| Formula | Symmetry | Functional | Result |
|---|---|---|---|
| HfP$_{2}$S$_{8}$ | No. 12 | r2SCAN+rVV10 | electrons per atom (filled shells, Hf 5d) 2.5; electrons per atom (filled shells, P 3p) 2.8; electrons per atom (filled shells, S 3p) 4.4; band centre from the valence band top (filled shells, S 3p) -3.10 eV |
| Cr$_{2}$ScS$_{4}$ | No. 74 | r2SCAN meta-GGA | electrons per atom (filled shells, Sc 3d) 1.7; electrons per atom (filled shells, Cr 3d) 4.7; band centre from the Fermi level (filled shells, Cr 3d) -2.85 eV; electrons per atom (filled shells, S 3p) 4.8; band centre from the Fermi level (filled shells, S 3p) -4.09 eV |
| Au$_{3}$LaCa | No. 63 | r2SCAN meta-GGA | electrons per atom (filled shells, La 5d) 2.1; band centre from the Fermi level (filled shells, La 5d) -2.79 eV; electrons per atom (filled shells, La 4f) 0.2; band centre from the Fermi level (filled shells, La 4f) -2.38 eV; electrons per atom (filled shells, Au 5d) 9.7; band centre from the Fermi level (filled shells, Au 5d) -4.75 eV |
| C$_{9}$H$_{14}$Cl$_{3}$HgN | No. 40 | r2SCAN+rVV10 | electrons per atom (filled shells, C 2p) 3.0; band centre from the valence band top (filled shells, C 2p) -4.40 eV; electrons per atom (filled shells, Cl 3p) 5.6; band centre from the valence band top (filled shells, Cl 3p) -1.25 eV |
| SnAcKO$_{4}$ | No. 107 | r2SCAN meta-GGA | electrons per atom (filled shells, Sn 5s) 0.6; band centre from the valence band top (filled shells, Sn 5s) -5.95 eV; electrons per atom (filled shells, Sn 5p) 0.9; band centre from the valence band top (filled shells, Sn 5p) -3.33 eV; electrons per atom (filled shells, O 2p) 5.0; band centre from the valence band top (filled shells, O 2p) -1.39 eV |
| C$_{15}$H$_{11}$F$_{3}$N$_{2}$O$_{2}$Pd | No. 9 | r2SCAN+rVV10 | electrons per atom (filled shells, C 2p) 2.7; band centre from the valence band top (filled shells, C 2p) -5.27 eV; electrons per atom (filled shells, O 2p) 4.7; band centre from the valence band top (filled shells, O 2p) -3.67 eV; electrons per atom (filled shells, F 2p) 5.1; band centre from the valence band top (filled shells, F 2p) -6.57 eV |
| MgCoCl$_{4}$·8H$_{2}$O | No. 2 | r2SCAN+U+rVV10 | electrons per atom (filled shells, Co 3d) 7.2; band centre from the valence band top (filled shells, Co 3d) -2.24 eV; electrons per atom (filled shells, O 2p) 5.1; band centre from the valence band top (filled shells, O 2p) -4.42 eV; electrons per atom (filled shells, H 1s) 0.4; band centre from the valence band top (filled shells, H 1s) -7.22 eV |
| Y6Ag5Sb | Immm | r2SCAN meta-GGA | electrons per atom (filled shells, Sb 5p) 3.9; band centre from the Fermi level (filled shells, Sb 5p) -3.31 eV |
| Au$_{2}$USi$_{2}$ | No. 129 | r2SCAN meta-GGA | electrons per atom (filled shells, Si 3p) 2.9; band centre from the Fermi level (filled shells, Si 3p) -4.17 eV |
| LiRbBr$_{2}$ | No. 63 | r2SCAN+rVV10 | electrons per atom (filled shells, Rb 4p) 6.0; band centre from the valence band top (filled shells, Rb 4p) -8.99 eV; electrons per atom (filled shells, Br 4p) 5.8; band centre from the valence band top (filled shells, Br 4p) -0.93 eV |
| RuMgCa$_{2}$O$_{6}$ | No. 14 | r2SCAN meta-GGA | electrons per atom (filled shells, Ru 4d) 5.4; band centre from the Fermi level (filled shells, Ru 4d) -4.95 eV; electrons per atom (filled shells, O 2p) 5.1; band centre from the Fermi level (filled shells, O 2p) -2.75 eV |
| Ag$_{3}$ClF$_{3}$ | No. 2 | r2SCAN meta-GGA | electrons per atom (filled shells, Ag 4d) 9.7; band centre from the valence band top (filled shells, Ag 4d) -1.99 eV; electrons per atom (filled shells, Cl 3p) 5.5; band centre from the valence band top (filled shells, Cl 3p) -3.39 eV; electrons per atom (filled shells, F 2p) 5.7; band centre from the valence band top (filled shells, F 2p) -3.81 eV |
| Zr$_{6}$C$_{2}$NS$_{3}$ | No. 12 | r2SCAN meta-GGA | electrons per atom (filled shells, S 3p) 4.7; band centre from the Fermi level (filled shells, S 3p) -5.37 eV |
| Ni$_{2}$Ba$_{2}$RbF$_{9}$ | No. 160 | r2SCAN+U | electrons per atom (filled shells, Rb 4p) 6.0; band centre from the valence band top (filled shells, Rb 4p) -7.65 eV; electrons per atom (filled shells, Ba 5p) 5.9; band centre from the valence band top (filled shells, Ba 5p) -9.71 eV; electrons per atom (filled shells, Ni 3d) 8.2; band centre from the valence band top (filled shells, Ni 3d) -1.47 eV |
| NbYGe | No. 129 | r2SCAN meta-GGA | electrons per atom (filled shells, Y 4d) 2.0; band centre from the Fermi level (filled shells, Y 4d) -1.85 eV; electrons per atom (filled shells, Nb 4d) 4.2; band centre from the Fermi level (filled shells, Nb 4d) -1.86 eV; electrons per atom (filled shells, Ge 4s) 1.3; band centre from the Fermi level (filled shells, Ge 4s) -8.73 eV |
| ZrAgGe$_{2}$O$_{7}$ | No. 5 | r2SCAN meta-GGA | electrons per atom (filled shells, Ag 4d) 9.4; band centre from the valence band top (filled shells, Ag 4d) -2.44 eV; electrons per atom (filled shells, Zr 4d) 1.7; band centre from the valence band top (filled shells, Zr 4d) -3.49 eV; electrons per atom (filled shells, Ge 4s) 0.5; band centre from the valence band top (filled shells, Ge 4s) -7.42 eV |